Relaxed structures from a DFT study of Er on Al's site in Al4Sb3As (P-43m)

They can include metastable forms and reference structures, such as a clean host or a free molecule. Learned potentials proposed many of the starting structures, and made any amorphous part.

A periodic cell (Al23As6ErSb18), relaxed in HSE06 with forces of up to 0.14 eV/Å left:
48
Lattice="-6.0351 -6.0351 6.0351 -6.0351 6.0351 6.0351 -6.0351 0 -12.0703" pbc="T T T"
Al -10.609 -1.395 -7.494
Al -7.507 1.496 -7.474
Sb -8.922 -2.845 -6.09
As -6.022 0.056 -6.052
As -12.071 0.02 -6.019
Sb -9.071 3.046 -6.013
Er -10.697 -4.706 -4.689
Al -13.535 -1.402 -4.553
Al -7.425 -1.36 -4.557
Al -10.618 1.464 -4.576
Al -4.585 1.479 -4.61
Sb -3.071 -0.007 -3.067
Sb -6.039 -2.993 -2.998
Sb -15.104 0.03 -2.969
Sb -9.046 0.035 -3.001
Sb -12.062 3.041 -3.03
Sb -12.109 -2.865 -2.892
Al -10.594 -1.367 -1.374
Al -4.59 -1.444 -1.442
Al -13.49 1.491 -1.441
Al -7.485 1.477 -1.439
Al -10.621 4.573 -1.409
Sb -9.031 -2.978 0.028
As -6.044 0 -0.011
Sb -9.069 3 0.033
As -12.074 0.047 0.053
Al -4.589 1.438 1.407
Al -13.492 -1.457 1.48
Al -7.471 -1.427 1.481
Al -10.621 1.463 1.504
Al -7.501 4.577 1.454
Sb -12.041 -3.02 3.034
Sb -6.034 -3.002 3.049
Sb -9.053 0.005 3.046
Sb -3.014 0.039 2.992
Sb -6.057 2.959 2.965
Sb -14.947 -0.071 3.187
Al -7.571 -4.588 4.515
Al -4.619 4.508 4.513
Al -10.611 -1.443 4.609
Al -7.489 1.455 4.604
Al -13.463 1.484 4.665
As -6.288 5.804 5.805
Sb -9.125 2.961 6.038
Sb -9.038 -3.004 6.052
As -12.06 -0.013 6.081
Al -10.651 1.433 7.53
Al -7.581 4.509 7.475

A periodic cell (Al23As6ErSb18, charge +2), relaxed in HSE06 with forces of up to 0.20 eV/Å left:
48
Lattice="-6.0351 -6.0351 6.0351 -6.0351 6.0351 6.0351 -6.0351 0 -12.0703" pbc="T T T"
Sb -8.913 -0.24 -8.767
Al -7.317 1.494 -7.467
Sb -8.687 -2.296 -6.654
Sb -8.968 3.006 -6.065
As -5.849 0.109 -6.038
Er -10.355 -4.453 -5.208
Al -7.328 -1.237 -4.592
Al -10.514 1.426 -4.631
Al -13.581 -1.471 -4.442
Sb -11.946 -3.034 -3.115
Sb -11.921 3.011 -3.087
Sb -3.051 -0.062 -3.027
Sb -9.031 -0.01 -3.012
Sb -6.015 3.004 -2.994
Sb -15.17 0.02 -2.911
Al -13.398 1.462 -1.572
Al -4.659 -1.464 -1.479
Al -10.63 -1.442 -1.464
Al -10.543 4.623 -1.474
Al -7.492 1.462 -1.447
Sb -9.033 -2.992 -0.028
As -6.088 -0.054 0.01
As -12.08 0.022 -0.001
Sb -9.053 3.006 0.003
Al -10.523 -4.515 1.486
Al -13.492 -1.45 1.482
Al -7.555 -1.442 1.475
Al -10.614 1.437 1.453
Al -4.729 1.372 1.468
Al -7.488 4.541 1.461
Sb -6.17 -3.088 3.036
Sb -15.053 0.062 2.983
Sb -12.117 3.003 2.952
Sb -9.114 -0.042 3.075
Sb -6.084 2.936 3.074
Al -7.591 -4.683 4.618
Al -13.502 1.44 4.595
Al -7.623 1.466 4.629
Al -4.622 4.482 4.613
Al -10.647 -1.518 4.679
Al -5.064 -1.402 4.677
As -6.202 5.852 5.975
As -12.091 -0.024 6.079
Sb -9.196 3.003 6.063
Sb -9.057 -3.116 6.177
As -6.214 0.101 6.172
Al -10.677 1.416 7.53
Al -7.513 4.421 7.483

A periodic cell (Al23As6ErSb18, charge -2), relaxed in HSE06:
48
Lattice="-6.0351 -6.0351 6.0351 -6.0351 6.0351 6.0351 -6.0351 0 -12.0703" pbc="T T T"
Sb -9.016 0.047 -9.072
Al -10.56 -1.419 -7.463
Al -7.427 1.511 -7.498
Sb -8.995 -2.92 -5.97
As -12.055 0.01 -6.006
As -5.986 0.047 -6.039
Sb -9 3.015 -5.992
Er -10.992 -4.898 -5.04
Al -7.431 -1.37 -4.569
Al -10.604 1.463 -4.571
Al -4.566 1.472 -4.573
Al -13.502 -1.449 -4.516
Sb -11.978 -2.968 -2.996
Sb -6.032 -2.974 -2.984
Sb -9.027 0.033 -2.981
Sb -2.987 0.108 -2.964
Sb -12.024 3.021 -2.965
Sb -15.094 0.022 -2.947
Al -4.536 -1.433 -1.453
Al -10.548 4.657 -1.451
Al -10.632 -1.375 -1.405
Al -13.521 1.515 -1.389
Al -7.458 1.496 -1.432
Sb -9.066 -2.955 0.03
As -6.022 -0.002 -0.035
Sb -9.056 3.034 0.035
As -12.084 0.049 0.056
Al -4.562 1.43 1.38
Al -13.551 -1.36 1.527
Al -7.474 -1.412 1.456
Al -10.627 1.474 1.496
Al -7.517 4.605 1.517
Sb -6.025 2.929 2.949
Sb -12.066 -2.978 3.017
Sb -6.023 -2.944 3.031
Sb -9.048 0.018 3.047
Sb -15.09 0.166 3.04
Al -4.536 4.417 4.52
Al -10.657 -1.402 4.618
Al -7.471 1.469 4.625
Al -7.419 -4.453 4.679
Al -13.511 1.497 4.658
As -6.475 5.472 5.618
Sb -9.075 -2.942 6.047
As -12.119 0.012 6.099
Sb -9.141 2.927 6.081
Al -10.688 1.415 7.556
Al -7.57 4.426 7.555

A periodic cell (Al23As6ErSb18, charge -4), relaxed in HSE06:
48
Lattice="-6.0351 -6.0351 6.0351 -6.0351 6.0351 6.0351 -6.0351 0 -12.0703" pbc="T T T"
Al -7.203 -1.292 -10.49
Al -7.44 1.479 -7.557
Al -10.537 -1.416 -7.439
As -6.028 -0.034 -6.119
As -12.044 0.015 -6.012
Sb -8.971 2.954 -5.997
Sb -9.096 -3.048 -5.916
Er -11.198 -5.127 -5.213
Al -4.667 1.454 -4.678
Al -7.458 -1.459 -4.614
Al -13.472 -1.423 -4.504
Al -10.585 1.444 -4.545
Sb -11.955 -3.067 -3.087
Sb -3.103 0.08 -3.096
Sb -6.013 -2.995 -2.971
Sb -15.064 0.011 -2.965
Sb -9.022 -0.03 -2.989
Sb -12.032 2.931 -2.915
Al -10.519 4.556 -1.471
Al -4.465 -1.477 -1.411
Al -10.67 -1.45 -1.448
Al -7.464 1.455 -1.431
Al -16.556 -1.431 -1.344
Al -13.538 1.468 -1.34
Sb -9.061 -2.989 0.001
As -6.005 -0.031 -0.044
As -12.09 -0.027 0.081
Sb -9 3.007 0.073
Al -7.472 -1.414 1.442
Al -4.58 1.408 1.428
Al -10.627 1.448 1.483
Al -13.576 -1.437 1.558
Al -7.438 4.606 1.553
Sb -12.052 -3.017 3.04
Sb -5.973 -2.925 2.987
Sb -3.002 -0.001 2.999
Sb -15.191 0.108 2.953
Sb -5.933 2.996 3.041
Sb -9.03 0.02 3.057
Al -7.613 -4.371 4.443
Al -10.639 -1.407 4.627
Al -13.57 1.431 4.565
Al -7.455 1.493 4.637
As -6.766 5.547 5.208
Sb -9.082 -2.935 6.095
As -12.101 0.027 6.064
Sb -8.952 3.053 6.196
Al -10.596 1.43 7.502

A periodic cell (Al23As6ErSb18, charge -3, net moment 1 μB), relaxed in HSE06:
48
Lattice="-6.0351 -6.0351 6.0351 -6.0351 6.0351 6.0351 -6.0351 0 -12.0703" pbc="T T T"
Sb -9.015 0.055 -9.073
Al -10.549 -1.41 -7.463
Al -7.416 1.515 -7.513
Al -10.547 4.456 -7.505
As -5.992 0.03 -6.057
As -12.055 0.012 -6.011
Sb -8.988 2.992 -5.983
Sb -9.052 -2.965 -5.942
Er -11.086 -4.983 -5.103
Al -7.444 -1.403 -4.591
Al -10.6 1.452 -4.561
Al -4.579 1.463 -4.588
Al -13.507 -1.428 -4.509
Al -13.549 4.474 -4.494
Sb -11.972 -2.994 -3.041
Sb -6.025 -2.973 -2.982
Sb -9.024 0.013 -2.981
Sb -2.989 0.123 -2.971
Sb -15.093 0.036 -2.944
Sb -12.016 3.001 -2.95
Al -10.53 4.637 -1.459
Al -10.65 -1.402 -1.424
Al -4.514 -1.435 -1.443
Al -13.533 1.522 -1.368
Al -7.462 1.496 -1.433
Sb -9.07 -2.965 0.016
As -6.027 -0.01 -0.042
Sb -9.041 3.032 0.05
As -12.094 0.035 0.055
Al -7.481 -1.409 1.445
Al -4.572 1.426 1.381
Al -13.556 -1.382 1.538
Al -10.633 1.475 1.486
Al -7.499 4.611 1.534
Sb -12.059 -2.991 3.02
Sb -6.015 -2.923 3.014
Sb -9.051 0.023 3.041
Sb -15.127 0.162 2.996
Sb -5.999 2.947 2.972
Al -10.66 -1.397 4.616
Al -13.535 1.484 4.622
Al -7.469 1.467 4.624
Al -7.418 -4.411 4.677
As -6.578 5.438 5.506
Sb -9.089 -2.922 6.061
As -12.127 0.014 6.082
Sb -9.112 2.943 6.109
Al -10.689 1.412 7.544

A periodic cell (Al23As6ErSb18, charge -1, net moment 1 μB), relaxed in HSE06 with forces of up to 0.17 eV/Å left:
48
Lattice="-6.0351 -6.0351 6.0351 -6.0351 6.0351 6.0351 -6.0351 0 -12.0703" pbc="T T T"
Al -10.598 -1.407 -7.481
Al -7.5 1.509 -7.472
Sb -8.922 -2.858 -6.07
As -12.066 0.019 -6.011
As -6.023 0.057 -6.048
Sb -9.063 3.057 -6.007
Er -10.786 -4.725 -4.788
Al -7.425 -1.356 -4.554
Al -10.619 1.478 -4.578
Al -4.593 1.485 -4.608
Al -13.512 -1.433 -4.541
Sb -3.067 0.014 -3.062
Sb -6.039 -2.984 -2.989
Sb -15.093 0.02 -2.964
Sb -9.048 0.039 -2.998
Sb -12.057 3.05 -3.022
Sb -12.071 -2.888 -2.888
Al -10.599 -1.353 -1.365
Al -4.581 -1.44 -1.448
Al -13.492 1.498 -1.436
Al -7.478 1.474 -1.439
Al -10.607 4.613 -1.426
Sb -9.036 -2.966 0.034
As -6.037 -0.002 -0.017
Sb -9.068 3.017 0.019
As -12.074 0.061 0.058
Al -4.581 1.438 1.4
Al -13.517 -1.408 1.497
Al -7.469 -1.423 1.479
Al -10.62 1.477 1.503
Al -7.505 4.583 1.461
Sb -12.056 -2.999 3.031
Sb -6.027 -2.998 3.047
Sb -9.05 0.012 3.042
Sb -3.007 0.044 2.997
Sb -6.056 2.946 2.955
Sb -14.987 0.025 3.155
Al -7.557 -4.564 4.528
Al -4.609 4.484 4.505
Al -10.614 -1.434 4.61
Al -7.48 1.455 4.61
Al -13.459 1.487 4.682
As -6.339 5.735 5.751
Sb -9.038 -2.998 6.048
Sb -9.129 2.949 6.039
As -12.06 -0.014 6.092
Al -10.647 1.425 7.541
Al -7.587 4.492 7.484

A periodic cell (Al23As6ErSb18, charge +1, net moment 1 μB), relaxed in DD-RSH-CAM with forces of up to 0.13 eV/Å left:
48
Lattice="-6.0351 -6.0351 6.0351 -6.0351 6.0351 6.0351 -6.0351 0 -12.0703" pbc="T T T"
Sb -9.066 0.013 -9.028
Al -7.456 1.493 -7.508
Sb -8.67 -2.613 -6.3
As -5.938 0.114 -6.078
As -12.125 0.03 -5.975
Sb -9.042 3.026 -6.033
Er -10.55 -4.597 -5.091
Al -10.595 1.447 -4.596
Al -13.536 -1.449 -4.509
Al -7.298 -1.259 -4.531
Sb -3.08 -0.032 -3.055
Sb -11.999 -2.996 -3.032
Sb -9.041 0.018 -3.012
Sb -12.04 3.025 -3.021
Sb -6.019 3.01 -2.998
Sb -15.141 -0.002 -2.943
Al -13.433 1.385 -1.462
Al -10.59 4.61 -1.453
Al -4.611 -1.455 -1.436
Al -10.585 -1.447 -1.436
Al -7.48 1.458 -1.438
Sb -8.998 -2.988 0.007
As -12.038 -0.022 0.032
As -6.052 -0.016 0.003
Sb -9.063 3.01 -0.005
Al -10.578 -4.517 1.439
Al -4.619 1.426 1.424
Al -7.511 4.569 1.45
Al -13.504 -1.461 1.482
Al -7.475 -1.435 1.49
Al -10.6 1.447 1.459
Sb -15.034 0.025 3.046
Sb -9.067 -0.014 3.047
Sb -6.091 2.948 2.982
Sb -12.063 3.01 3.01
Sb -6.07 -3.046 3.077
Al -4.649 4.47 4.55
Al -7.601 -4.626 4.565
Al -10.634 -1.457 4.621
Al -4.699 -1.379 4.601
Al -7.526 1.446 4.614
Al -13.486 1.453 4.619
As -6.336 5.746 5.862
Sb -9.161 2.943 6.048
Sb -9.056 -3.016 6.081
As -12.087 -0.023 6.07
Al -10.679 1.41 7.535
Al -7.623 4.46 7.529

A periodic cell (Al23As6ErSb18), relaxed in DD-RSH-CAM:
48
Lattice="-6.0351 -6.0351 6.0351 -6.0351 6.0351 6.0351 -6.0351 0 -12.0703" pbc="T T T"
Al -10.608 -1.395 -7.492
Al -7.505 1.497 -7.477
Sb -8.929 -2.851 -6.082
As -6.022 0.059 -6.054
As -12.071 0.018 -6.019
Sb -9.071 3.043 -6.011
Er -10.695 -4.703 -4.684
Al -13.533 -1.403 -4.552
Al -7.427 -1.359 -4.561
Al -10.62 1.463 -4.578
Al -4.583 1.477 -4.612
Sb -3.068 -0.006 -3.066
Sb -6.044 -2.992 -2.999
Sb -15.104 0.034 -2.971
Sb -9.049 0.032 -3.002
Sb -12.06 3.038 -3.03
Sb -12.102 -2.87 -2.897
Al -10.598 -1.367 -1.374
Al -4.59 -1.445 -1.444
Al -13.491 1.492 -1.437
Al -7.486 1.475 -1.441
Al -10.623 4.575 -1.41
Sb -9.032 -2.979 0.024
As -6.044 -0.001 -0.014
Sb -9.073 2.997 0.033
As -12.073 0.05 0.056
Al -4.588 1.439 1.401
Al -13.492 -1.455 1.478
Al -7.472 -1.426 1.477
Al -10.622 1.462 1.508
Al -7.501 4.576 1.453
Sb -12.04 -3.022 3.03
Sb -9.051 0.003 3.049
Sb -3.017 0.042 2.99
Sb -6.052 2.958 2.964
Sb -6.035 -2.998 3.05
Sb -14.951 -0.067 3.183
Al -7.568 -4.587 4.517
Al -4.616 4.51 4.515
Al -10.614 -1.442 4.61
Al -7.488 1.456 4.605
Al -13.463 1.481 4.665
As -6.286 5.804 5.806
Sb -9.125 2.962 6.041
Sb -9.036 -3.001 6.051
As -12.061 -0.012 6.084
Al -10.654 1.434 7.532
Al -7.578 4.511 7.477

A periodic cell (Al23As6ErSb18, charge +2), relaxed in DD-RSH-CAM:
48
Lattice="-6.0351 -6.0351 6.0351 -6.0351 6.0351 6.0351 -6.0351 0 -12.0703" pbc="T T T"
Sb -9.05 -0.048 -8.932
Al -7.408 1.507 -7.506
Sb -8.605 -2.486 -6.411
As -5.88 0.151 -6.081
Sb -9.017 3.017 -6.022
As -12.172 0.054 -5.925
Er -10.501 -4.56 -5.292
Al -10.58 1.442 -4.587
Al -13.54 -1.469 -4.459
Al -7.257 -1.202 -4.54
Sb -11.943 -3.063 -3.115
Sb -3.078 -0.049 -3.057
Sb -9.037 0.008 -3.011
Sb -12.023 3.034 -3.011
Sb -6.021 3.014 -2.99
Sb -15.161 0.004 -2.91
Al -10.59 -1.485 -1.47
Al -13.422 1.372 -1.451
Al -10.558 4.657 -1.487
Al -4.634 -1.439 -1.44
Al -7.481 1.46 -1.438
Sb -8.98 -2.99 -0.009
As -12.02 -0.04 0.021
As -6.064 -0.019 0.017
Sb -9.063 3.027 -0.026
Al -10.587 1.445 1.44
Al -7.502 4.555 1.447
Al -10.549 -4.486 1.456
Al -13.501 -1.448 1.493
Al -7.491 -1.433 1.494
Al -4.648 1.395 1.463
Sb -15.077 0.095 2.945
Sb -6.099 2.943 3.02
Sb -12.073 3.005 2.98
Sb -6.099 -3.07 3.087
Sb -9.079 -0.023 3.061
Al -7.617 -4.643 4.598
Al -10.643 -1.475 4.649
Al -13.504 1.437 4.586
Al -7.555 1.448 4.634
Al -4.638 4.453 4.586
Al -4.818 -1.397 4.665
As -6.349 5.727 5.888
Sb -9.197 2.947 6.049
Sb -9.063 -3.045 6.134
As -12.101 -0.023 6.065
Al -10.693 1.398 7.542
Al -7.63 4.442 7.55

A periodic cell (Al23As6ErSb18, charge -2), relaxed in DD-RSH-CAM:
48
Lattice="-6.0351 -6.0351 6.0351 -6.0351 6.0351 6.0351 -6.0351 0 -12.0703" pbc="T T T"
Sb -9.014 0.05 -9.073
Al -10.559 -1.416 -7.464
Al -7.427 1.512 -7.495
Sb -8.991 -2.915 -5.969
As -12.056 0.009 -6.006
As -5.986 0.047 -6.041
Sb -9.002 3.018 -5.99
Er -10.989 -4.907 -5.043
Al -7.427 -1.365 -4.566
Al -10.605 1.462 -4.572
Al -4.568 1.472 -4.575
Al -13.502 -1.447 -4.514
Sb -11.974 -2.967 -2.994
Sb -6.031 -2.974 -2.984
Sb -9.027 0.034 -2.981
Sb -2.99 0.107 -2.967
Sb -12.022 3.023 -2.966
Sb -15.095 0.023 -2.944
Al -4.536 -1.433 -1.452
Al -10.631 -1.371 -1.402
Al -13.519 1.517 -1.39
Al -7.456 1.496 -1.43
Al -10.547 4.657 -1.449
Sb -9.066 -2.954 0.031
As -6.023 -0.003 -0.035
Sb -9.056 3.033 0.036
As -12.085 0.05 0.057
Al -4.563 1.428 1.377
Al -13.55 -1.358 1.529
Al -7.473 -1.411 1.457
Al -10.627 1.472 1.496
Al -7.516 4.606 1.516
Sb -6.026 2.927 2.947
Sb -12.065 -2.979 3.018
Sb -6.022 -2.946 3.033
Sb -9.047 0.019 3.048
Sb -15.086 0.17 3.046
Al -4.539 4.415 4.519
Al -10.656 -1.401 4.619
Al -7.47 1.469 4.626
Al -7.426 -4.457 4.673
Al -13.506 1.5 4.663
As -6.492 5.461 5.602
Sb -9.074 -2.942 6.048
As -12.119 0.011 6.1
Sb -9.143 2.925 6.08
Al -10.689 1.413 7.556
Al -7.572 4.426 7.553

A periodic cell (Al23As6ErSb18, charge -4), relaxed in DD-RSH-CAM:
48
Lattice="-6.0351 -6.0351 6.0351 -6.0351 6.0351 6.0351 -6.0351 0 -12.0703" pbc="T T T"
Al -7.209 -1.304 -10.497
Al -7.44 1.48 -7.557
Al -10.536 -1.415 -7.437
As -6.027 -0.033 -6.122
As -12.044 0.016 -6.013
Sb -8.97 2.957 -5.995
Sb -9.091 -3.042 -5.911
Er -11.199 -5.117 -5.22
Al -4.667 1.453 -4.679
Al -7.452 -1.454 -4.611
Al -13.47 -1.422 -4.502
Al -10.587 1.445 -4.546
Sb -11.95 -3.065 -3.085
Sb -3.102 0.08 -3.095
Sb -6.012 -2.995 -2.971
Sb -15.066 0.011 -2.962
Sb -9.022 -0.028 -2.989
Sb -12.032 2.934 -2.915
Al -10.515 4.558 -1.468
Al -4.466 -1.478 -1.411
Al -10.668 -1.446 -1.444
Al -7.462 1.455 -1.43
Al -16.562 -1.439 -1.346
Al -13.537 1.469 -1.338
Sb -9.061 -2.989 0.002
As -6.006 -0.033 -0.045
As -12.092 -0.026 0.082
Sb -8.999 3.006 0.075
Al -7.471 -1.414 1.441
Al -4.581 1.407 1.423
Al -10.627 1.447 1.484
Al -13.574 -1.435 1.561
Al -7.437 4.607 1.552
Sb -12.049 -3.018 3.041
Sb -5.971 -2.926 2.989
Sb -2.999 -0.002 2.995
Sb -15.194 0.115 2.951
Sb -5.935 2.993 3.036
Sb -9.03 0.019 3.056
Al -7.611 -4.373 4.445
Al -10.639 -1.407 4.628
Al -13.569 1.433 4.566
Al -7.455 1.492 4.637
As -6.775 5.534 5.203
Sb -9.079 -2.934 6.096
As -12.102 0.026 6.062
Sb -8.956 3.049 6.195
Al -10.6 1.427 7.502

A periodic cell (Al23As6ErSb18, charge -3, net moment 1 μB), relaxed in DD-RSH-CAM:
48
Lattice="-6.0351 -6.0351 6.0351 -6.0351 6.0351 6.0351 -6.0351 0 -12.0703" pbc="T T T"
Sb -9.013 0.057 -9.075
Al -10.548 -1.407 -7.463
Al -7.415 1.516 -7.512
Al -10.551 4.453 -7.505
As -5.993 0.03 -6.059
As -12.057 0.011 -6.011
Sb -8.988 2.994 -5.981
Sb -9.047 -2.961 -5.939
Er -11.082 -4.988 -5.105
Al -7.44 -1.397 -4.588
Al -10.602 1.451 -4.562
Al -4.582 1.463 -4.591
Al -13.506 -1.426 -4.507
Al -13.551 4.47 -4.497
Sb -11.967 -2.993 -3.04
Sb -6.024 -2.973 -2.982
Sb -9.024 0.015 -2.981
Sb -2.993 0.122 -2.974
Sb -12.015 3.003 -2.95
Sb -15.095 0.036 -2.941
Al -10.528 4.638 -1.457
Al -10.649 -1.397 -1.421
Al -4.515 -1.435 -1.443
Al -13.532 1.523 -1.368
Al -7.46 1.496 -1.432
Sb -9.071 -2.964 0.018
As -6.027 -0.012 -0.042
As -12.095 0.036 0.056
Sb -9.041 3.031 0.051
Al -7.48 -1.409 1.446
Al -4.572 1.425 1.378
Al -13.555 -1.379 1.54
Al -10.634 1.474 1.486
Al -7.499 4.611 1.534
Sb -12.057 -2.991 3.019
Sb -6.014 -2.924 3.017
Sb -9.05 0.023 3.042
Sb -15.124 0.167 3
Sb -6 2.945 2.969
Al -10.66 -1.396 4.616
Al -13.531 1.487 4.626
Al -7.468 1.468 4.625
Al -7.424 -4.416 4.672
As -6.592 5.429 5.494
Sb -9.087 -2.922 6.062
As -12.127 0.013 6.082
Sb -9.116 2.94 6.108
Al -10.691 1.41 7.545

A periodic cell (Al23As6ErSb18, charge -1, net moment 1 μB), relaxed in DD-RSH-CAM:
48
Lattice="-6.0351 -6.0351 6.0351 -6.0351 6.0351 6.0351 -6.0351 0 -12.0703" pbc="T T T"
Al -10.595 -1.407 -7.477
Al -7.499 1.508 -7.474
Sb -8.925 -2.863 -6.062
As -6.024 0.059 -6.05
As -12.066 0.016 -6.012
Sb -9.062 3.055 -6.004
Er -10.778 -4.722 -4.786
Al -7.425 -1.355 -4.556
Al -10.62 1.476 -4.58
Al -4.592 1.482 -4.611
Al -13.507 -1.433 -4.537
Sb -3.066 0.015 -3.062
Sb -6.043 -2.985 -2.991
Sb -15.095 0.022 -2.964
Sb -9.05 0.038 -3.001
Sb -12.053 3.048 -3.022
Sb -12.061 -2.897 -2.893
Al -10.601 -1.353 -1.366
Al -4.581 -1.441 -1.448
Al -13.492 1.498 -1.434
Al -7.479 1.473 -1.44
Al -10.607 4.617 -1.428
Sb -9.038 -2.968 0.031
As -6.037 -0.003 -0.019
Sb -9.072 3.014 0.019
As -12.074 0.062 0.059
Al -4.581 1.439 1.393
Al -13.519 -1.404 1.497
Al -7.469 -1.423 1.477
Al -10.62 1.473 1.506
Al -7.506 4.582 1.46
Sb -12.056 -3.001 3.026
Sb -9.048 0.01 3.046
Sb -3.01 0.047 2.993
Sb -6.052 2.946 2.954
Sb -6.026 -2.995 3.051
Sb -14.995 0.034 3.148
Al -7.556 -4.564 4.53
Al -4.607 4.485 4.509
Al -10.617 -1.434 4.611
Al -7.478 1.458 4.613
Al -13.462 1.484 4.681
As -6.338 5.736 5.752
Sb -9.035 -2.994 6.05
Sb -9.13 2.949 6.043
As -12.062 -0.012 6.093
Al -10.651 1.426 7.542
Al -7.584 4.493 7.487
